{"formula": "trigonal Se", "sg": "P3₂21, #154", "case": "+0.8% uniaxial strain parallel to [112̄0]", "xc": "PBE+D3(BJ)", "mean transverse strain [%]": -0.189}
{"formula": "CoFeNi2", "sg": "P4mm", "case": "-2% uniaxial strain along [001]", "xc": "GGA-PBE", "mean transverse strain [%]": 0.722}
{"formula": "MoSi2-type Hf2Cu", "sg": "I4/mmm", "case": "+2.4% uniaxial strain along [001]", "xc": "GGA-PBEsol", "mean transverse strain [%]": -0.816}
{"formula": "trigonal Zn₈S₅Se₃", "sg": "P3m1, #156", "case": "+2% uniaxial strain parallel to [11̄00]", "xc": "r²SCAN", "mean transverse strain [%]": -0.549}
{"formula": "EuNi2Ge2", "sg": "I4/mmm", "case": "-0.5% uniaxial strain along [110]", "xc": "GGA-PBE", "mean transverse strain [%]": 0.172}
{"formula": "trigonal CaBe₂As₂", "sg": "P3̄m1, #164", "case": "+2% uniaxial strain parallel to [0001]", "xc": "r²SCAN", "mean transverse strain [%]": -0.329}
{"formula": "hexagonal Sc₂GaAlO₆", "sg": "P6̄m2, #187", "case": "-1.5% uniaxial strain parallel to [11̄00]", "xc": "r²SCAN", "mean transverse strain [%]": 0.496}
{"formula": "trigonal GaAlNP", "sg": "P3m1, #156", "case": "+1.2% uniaxial strain parallel to [112̄0]", "xc": "GGA-PBEsol", "mean transverse strain [%]": -0.321}
{"formula": "tetragonal NaMnSb", "sg": "P4/nmm, #129", "case": "+1% uniaxial strain parallel to [110]", "xc": "GGA-PBEsol", "mean transverse strain [%]": -0.258}
{"formula": "hexagonal CdH₂O₂", "case": "+1.5% uniaxial strain parallel to [112̄0]", "xc": "r2SCAN+rVV10", "mean transverse strain [%]": -0.510}
{"formula": "briartite (Cu₂FeGeS₄)", "case": "+0.8% uniaxial strain parallel to [001]", "xc": "GGA-PBE", "remark": "not the ground state", "mean transverse strain [%]": -0.279}
{"formula": "tetragonal In₂AlAs₃", "sg": "I4̄m2, #119", "case": "-2% uniaxial strain parallel to [110]", "xc": "r²SCAN", "mean transverse strain [%]": 0.705}
{"formula": "tetragonal BaCrSb₂", "sg": "I4/mmm, #139", "case": "-1.5% uniaxial strain parallel to [001]", "xc": "GGA-PBEsol", "mean transverse strain [%]": 0.547}
{"formula": "orthorhombic Pb₃CdSeTe₃", "sg": "Pmmm, #47", "case": "-2.4% uniaxial strain parallel to [010]", "xc": "GGA-PBEsol", "mean transverse strain [%]": 0.186}
{"formula": "trigonal Hf₂TiNb₃N₆", "sg": "P3m1, #156", "case": "+1.5% uniaxial strain parallel to [112̄0]", "xc": "DFT-LDA", "mean transverse strain [%]": -0.466}
{"formula": "GeBi2Sb2Te7", "sg": "P-3m1", "case": "-1.5% uniaxial strain along [11-20]", "xc": "rev-vdW-DF2", "mean transverse strain [%]": 0.497}
{"formula": "CdI2-type FeBr₂", "case": "-0.5% uniaxial strain parallel to [112̄0]", "xc": "rev-vdW-DF2", "mean transverse strain [%]": 0.126}
{"formula": "TiNbN2", "sg": "P-6m2", "case": "+3% uniaxial strain along [0001]", "xc": "GGA-PBEsol", "mean transverse strain [%]": -0.547}
{"formula": "Al2B3N5", "sg": "R3m", "case": "+3% uniaxial strain along [0001]", "xc": "GGA-PBEsol", "mean transverse strain [%]": -0.368}
{"formula": "trigonal InGaAlAs₃", "sg": "P3m1, #156", "case": "+1.5% uniaxial strain parallel to [112̄0]", "xc": "GGA-PBE", "mean transverse strain [%]": -0.335}
{"formula": "trigonal LaAgOS", "sg": "P3m1, #156", "case": "+3.6% uniaxial strain parallel to [11̄00]", "xc": "GGA-PBEsol", "mean transverse strain [%]": -1.563}
{"formula": "tetragonal Pd₅B", "sg": "I4/mmm, #139", "case": "+1.2% uniaxial strain parallel to [110]", "xc": "GGA-PBE", "mean transverse strain [%]": -0.377}
{"formula": "h-BN", "sg": "P63/mmc", "case": "+0.8% uniaxial strain along [1-100]", "xc": "rev-vdW-DF2", "mean transverse strain [%]": -0.066}
{"formula": "trigonal WMo₃S₇Se", "sg": "P3m1, #156", "case": "-1.5% uniaxial strain parallel to [11̄00]", "xc": "PBE+D3(BJ)", "mean transverse strain [%]": 0.272}